Calculated properties

PBEsol ΔSCF on r2SCAN+rVV10 geometries gives an O atom (in C6H15O3Si; bonded to C and Si; one of 2 alike) of reacted Si(OEt)4 (split into C6H15O3Si (on Hf and O) and C2H5O (on Hf)) on (001) facet of monoclinic-phase HfO2, fluorinated to 7.6 bridging F per nm² (coverage 0.95 per nm²) (remark: not checked against measurements; one of several forms of this termination; the surface is metastable, as it has a lower form; other products may be lower) an O 1s core-level shift relative to O bonded to C and Si in gas-phase TEOS of 0.33 eV.
ωB97M-V/SMD//B3LYP-D4 with no outer waters gives the [Cr(C10H12N2O8)]⁻ anion in water (distorted octahedral, quartet, ligand bound by 2 amine N and 4 carboxyl O; ligand, in any protonation state: ethylenediaminetetraacetate) a net atomic charge of chromium from intrinsic atomic orbitals of 1.41 e, an intrinsic atomic orbital charge on the ethylenediaminetetraacetate ligand of -2.42 e and a spin population ρs(Cr) of 2.95.
ωB97M-V/C-PCM//B3LYP-D4 predicts that OH⁻-mediated Si–N bond scission in the SiCN model cluster SiF3-NHCH3 in water (3 further explicit waters, etchant at 1 mol/L, associative path) (remark: this method missed its lab check; the change with temperature is unreliable; ωB97M-V's Si-N barriers are far below those from measured etch rates) has a per-bond log10 TST rate (rate in s⁻¹) for 1 M etchant at T = 80 °C of 6.3.
r2SCAN+rVV10//rev-vdW-DF2 predicts that solid Bi2(Et)4Te (molecular crystal, space group P43212, 4 formula units per primitive cell) (remark: the same calculation in rev-vdW-DF2 missed its lab check on differences between like compounds; melting and decomposition are ignored; a very soft mode may overstate the entropy and pressure) has a log₁₀(P_sat/Pa) at 25 °C of -5.4, a log₁₀(P_sat/Pa) at 100 °C of -0.6, a log₁₀(P_sat/Pa) at 150 °C of 1.6, a log₁₀(P_sat/Pa) at 200 °C of 3.4 and a sublimation temperature T_sub at a vapour pressure of 1 mmHg of 437 K.
RPBE on r2SCAN geometries gives iridium replacing tantalum (IrTa) in TaN in P-62m, #189 (the lowest of the inequivalent sites) (remark: not checked against measurements; may not be converged with the cell's size) a defect formation energy of dissolved Ir, chemical potentials fixed by bulk Ir and bulk Ta of 3.67 eV.
LAK on r2SCAN geometries predicts that cubic SiC (3C, F-43m) with 3.12% of the carbon atoms replaced by sulfur (1.5×10²¹ cm⁻³) (periodic array of neutral dopants, at the undoped r2SCAN lattice, no spin-orbit coupling) (remark: the same calculation in HSE06 missed its lab check) has a calculated change in the gap between the host-like VBM and CBM on doping of -0.147 eV.
r2SCAN+rVV10 predicts that the m-WO3(001)-supported Cu_6 cluster (bare support) (lowest flat-lying form) (remark: the flat form isn't level) has a shortest Cu-Cu distance in the cluster of 2.27 Å, a nearest-neighbour distance to surface O of 1.88 Å, a Σq_Bader over the cluster atoms of 1.83 e, a net spin magnetisation of the cluster by Hirshfeld partitioning of 0.0 μ_B and an adhesion energy relative to the free cluster frozen in its supported geometry (positive = bound) of 7.62 eV.
r2SCAN ΔSCF on HSE06 geometries gives an Al atom (bonded to 1 H at 1.52 Å and 3 O at 1.74 to 1.80 Å; bonded to the added H; 2.4 Å into the amorphous Al2O3 from the interface at the Si face (0001) of 4H-SiC) at interstitial H (charge -1; 2.9 Å into the amorphous Al2O3 from the interface at the Si face (0001) of 4H-SiC) in a stack of Al2O3 on 4H-SiC(0001) (remark: atoms' shifts narrowly missed their lab check; one small model of the interface; includes a wider rearrangement of the stack; the frozen core made Al's shifts 12% off in test molecules) an Al 2p chemical shift from the average binding energy in the bulk-like region of the amorphous Al2O3 in the absence of the defect of -1.16 eV.
r2SCAN+rVV10 predicts that the reaction Ge-O + HBr → Ge-Br + H-O of one molecule with one Ge-O bond in vitreous GeO2 (at one 1.74 Å bond picked for a low product, with the attacked Ge bonded to 4 O, and the leaving O to 2 Ge at an angle of 136° to the bond) (remark: this method missed its lab check on reaction energies; a learned potential made the glass; the attacked bond doesn't fully break) has an energy of the product minus that of the free molecule plus the empty glass of -1.12 eV.
rev-vdW-DF2 gives an ordered monolayer of the alcohol C4H10O (R-OH → RO* + H*, R = butyl, H* on a surface anion) on pristine (0001) surface of hexagonal La2O3 (3.74 molecules per nm², 2 per cell) (remark: this kind of calculation missed its lab check; such tilts were far too large; includes a rearrangement of the surface) an avg. tail tilt vs. surface normal of 45 degrees.
PBE0-D3(BJ)/SMD//B3LYP-D4 gives the aqueous cleavage of the Ge-H bond of Ge(GeH3)3-H (a cluster model of germanium) by HF with H3O⁺ (3 further explicit waters, etchant at 1 mol/L, its parts already together, direct path with no adduct) (remark: this method missed its lab check; ωB97M-V's barriers for Ge and SiGe are far above those from measured etch rates) an overall free-energy barrier ΔG‡ (25 °C, largest climb from the reactants or any earlier minimum) of 131.7 kJ mol⁻¹ and a log10 k (Eyring, per bond, k in s⁻¹, 25 °C, 1 M preassociated etchant) of -10.3.
DFT (r2SCAN) gives a Zn atom (bonded to 3 O; to 4 O without the defect; 2.52 Å from the defect) at an O vacancy (charge +2; the missing O was bonded to 1 Ga and 3 Zn; nearest metals Zn at 2.1 Å, Zn at 2.3 Å, Zn at 2.5 Å, Ga at 3.1 Å and Zn at 3.3 Å) in amorphous Ga-Zn mixed oxide with a molar Ga-to-Zn ratio of 1:2 (remark: not checked against measurements; a learned potential made the glass; includes a lasting rearrangement of the glass; without the cell's charged background, about 0.2 eV higher per unit of positive charge; with the core hole its sign may differ) an initial-state ΔBE(Zn 1s) vs. the Zn mean in the defect-free film of 0.72 eV and a Zn 1s binding energy shift in the initial-state approximation, relative to the same atom without the defect of 0.84 eV.
RPBE//rev-vdW-DF2 predicts that the N2H4* → NH2NH* + H* step on ruthenium(0001) carrying 1.9 preadsorbed 1,3-cyclohexadiene (chd) molecules per nm² (1.59 nm² cell, chd: 1,3-cyclohexadiene) (remark: not checked against measurements) has a reaction energy for separately adsorbed reactants and products of -0.78 eV.
RPBE//r2SCAN+rVV10 gives the reaction Si-H* + MnCp2 → Si-Mn(C5H5)* + CpH (ligand exchange on a hydrogen-ended surface) on Si(100)-(2×1), with one H on each dimer atom (1.18 nm² cell) (remark: not checked against measurements) an adsorption energy prior to reaction, negative for binding of -0.37 eV and a reaction energy from separated reactants to separated products of 0.14 eV.
harmonic transition-state theory on rev-vdW-DF2 predicts that chlorine transfer to the surface (SiHCl3* → SiHCl2* + Cl*) on Si-terminated TaSi2(10-12) with an initial Si adatom density of 11.8 nm⁻² (1.53 nm² cell) (remark: this method missed its lab check on clean surfaces' barriers) has a log10 of the rate constant of the forward reaction in s⁻¹ at 200 °C of 6.1, a log10 of the rate constant of the forward reaction in s⁻¹ at 300 °C of 7.2, a log10 of the rate constant of the forward reaction in s⁻¹ at 400 °C of 7.9, a log10 of the reverse reaction rate per site in s⁻¹ at unit coverages and 300 °C of -1.9 and a log10 of the reaction probability per gas-surface collision at 300 °C of -4.8.
binary-encounter-Bethe (BEB) theory on G0W0 levels//ωB97X-D3(BJ) gives gaseous ZnCp (name: (cyclopentadienyl)zinc) (remark: not checked against measurements) a 8 eV total electron ionisation (EI) cross-section of 0.0295 Å², a 10 eV total electron ionisation (EI) cross-section of 0.815 Å², a 12 eV total electron ionisation (EI) cross-section of 1.79 Å², a 15 eV total electron ionisation (EI) cross-section of 3.42 Å², a 20 eV total electron ionisation (EI) cross-section of 6.42 Å² and a 30 eV total electron ionisation (EI) cross-section of 10.8 Å².
DFT (r2SCAN) predicts that an excess Mo atom in non-crystalline Na2Si2O5 (charge +2, mean over cells) (remark: a learned potential made the glass) has a Bader atomic charge of Mo at the migration starting point of 1.40 e, a net spin moment at the initial site of the migration path of 4 μ_B, a Mo nearest-neighbor distance before migration of 2.09 Å and a strain energy of the glass in the initial state of migration of 3.79 eV.
RPBE//rev-vdW-DF2 gives the reaction CHNH* → CNH* + H* on Al-terminated NiAl(100) (remark: not checked against measurements) a reaction energy for separately adsorbed reactants and products of 0.66 eV.
HSE06 ΔSCF on r2SCAN geometries predicts that an In atom (with a share of the trapped electrons; neighbours O at 2.10, 2.15, 2.20 and 2.30 Å; nearest metal In at 2.84 Å; 2.21 Å from the defect) at an O vacancy holding one H (charge -1; as H on metal; the missing O was bonded to 1 In, 1 Ga and 1 Zn; nearest metals Zn at 1.9 Å, Ga at 1.9 Å, In at 2.2 Å, Ga at 3.2 Å and In at 3.7 Å) in amorphous multicomponent oxide with In, Ga and Zn cations in a mole ratio of 3:2:1 (remark: not checked against measurements; a learned potential made the glass; metals trap two of the electrons, and in HSE06 such forms are almost never as stable as charge +1; without the cell's charged background, about 0.2 eV higher per unit of positive charge) has an In 3d core-level binding energy shift relative to the In average in the defect-free film of -0.41 eV.
HISS + one-dimensional multiphonon theory with HSE06 coupling predicts that the indium vacancy neighboring a hydrogen interstitial (V_In–H_i) in InGaZnO4 in P2/m, #10 (with its cations ordered, on the In site with 6 O neighbours at a mean 2.19 Å, net spin 1 μB at charge +1 and 0 μB at charge 0) (remark: one charge is never the lowest (negative U); such values missed their lab check badly, and real capture can be far faster) has a σn(T = 300 K) for direct multiphonon capture of an electron at a defect of charge +1 of 2.4e-14 cm².
optB88-vdW//rev-vdW-DF2 gives scission of chemisorbed Ru(C6H6) into adsorbed Ru and adsorbed C6H6 on Al/Ru-terminated RuAl(110) (remark: the same calculation in rev-vdW-DF2 missed its lab check) an Ea from the adsorbed reactant of 1.14 eV.
DFT (r2SCAN) predicts that a Si dangling bond (backed by two Si and one Ge) with added O near the interface of SiO2 on Si0.5Ge0.5(001) strained to Si (0.8 Å into the Si0.5Ge0.5 from interface 2) (remark: one site in one model; the site was built around H, so may be tight; a lower structure may be missing; the passivant also bonds to other atoms; not checked against measurements) has a passivation energy referenced to molecular O2 (negative = exothermic, EF at mid-gap of Si0.5Ge0.5) of -3.53 eV and a passivation reaction energy (negative if exothermic) from H2O, releasing H2 (Fermi level at mid-gap of Si0.5Ge0.5) of -1.04 eV.
HSE06 at r2SCAN's lattice gives carbon replacing oxygen neighboring zinc replacing gallium (CO–ZnGa) in monoclinic Ga2O3 (charge 0, at a 3-fold site of O and a 4-fold site of Ga, C1 symmetry, local vibrational mode: the only one, mainly a stretch of O-C) (remark: its lab check passed, but had no case like this; may lie within the host's longitudinal optical band) a harmonic vibrational wavenumber of 927 cm⁻¹.
HSE06 on r2SCAN+rVV10 geometries predicts that B-La co-doped wurtzite AlN with 4.17% B and 4.17% La on the cation sites (stress-free, one quasi-random Al44B2La2N48 cell, uniform polarization reversal through the layered hexagonal structure) (remark: not checked against measurements) has a polarization switching barrier of 296.7 meV per formula unit.